Simulation summary

HSE06 run on AuBiOS in Cmme finished: density of states within about 0.4 eV of the Fermi level = 0.023 states/eV per atom
r2SCAN run on half-Heusler RuHfSb, neutral hafnium vacancy, 24-atom cell finished: density of states within about 0.4 eV of the Fermi level = 0.787 states/eV per atom
PBEsol run on cubic Ga3AlRh4Li8 in P-43m, cubic finished: density of states within about 0.4 eV of the Fermi level = 0.320 states/eV per atom
r2SCAN run on rhombohedral Al2Nb2Ti3 in R-3m, rhombohedral, neutral antisite aluminum on the titanium sublattice (next to 4 Al, 6 Nb and 4 Ti), 28-atom cell finished: density of states within about 0.4 eV of the Fermi level = 0.898 states/eV per atom
HSE06 run on rhombohedral GaRuSr2 in R3m, rhombohedral, neutral strontium vacancy (site 1 of 2), 28-atom cell finished: density of states within about 0.4 eV of the Fermi level = 0.550 states/eV per atom
PBEsol run on tetragonal Al2PtHf2 in P4/mbm, tetragonal finished: density of states within about 0.4 eV of the Fermi level = 0.412 states/eV per atom
HSE06 run on tetragonal Al2RhTa in P4/mmm, tetragonal finished: density of states within about 0.4 eV of the Fermi level = 0.236 states/eV per atom
mBEEF run on tetragonal Sn4AgPt3Sr2 in P-4m2, tetragonal finished: density of states within about 0.4 eV of the Fermi level = 0.430 states/eV per atom
rVV10 run on trigonal TiHf3S4Se4 in P-3m1, trigonal, neutral interstitial oxygen, 36-atom cell finished: density of states within about 0.4 eV of the Fermi level = 0.208 states/eV per atom
WC run on Cu3Pt2Ag4 in Fmm2 finished: density of states within about 0.4 eV of the Fermi level = 0.363 states/eV per atom
PBEsol run on tetragonal NiMgSi in P4/nmm, tetragonal finished: density of states within about 0.4 eV of the Fermi level = 0.512 states/eV per atom
r2SCAN run on NbPd3 in Pmmn finished: density of states within about 0.4 eV of the Fermi level = 0.555 states/eV per atom
rVV10 run on orthorhombic MoNbV2Te8 in Pmm2, orthorhombic, tin-for-vanadium substitution (site 1 of 2), 1 in 4 finished: density of states within about 0.4 eV of the Fermi level = 0.666 states/eV per atom, spin polarisation near the Fermi level = 10.53 %, largest spin moment on one atom = 1.350 μB
LDA run on Ag2Sn2SiGeSe8 in C2 finished: density of states within about 0.4 eV of the Fermi level = 0.354 states/eV per atom
HSE06 run on Hf3Cu4Si2 in P-62m finished: density of states within about 0.4 eV of the Fermi level = 0.257 states/eV per atom
AM05 run on cubic RhPdCr6 in Pm-3, cubic finished: density of states within about 0.4 eV of the Fermi level = 1.307 states/eV per atom